We ran ωB97X-D3(BJ) on gaseous Mo(CO)5(NMe3)⁺ (doublet, cation of: pentacarbonyl(trimethylamine)molybdenum) and found that its largest C-Mo-N angle is 177 degrees.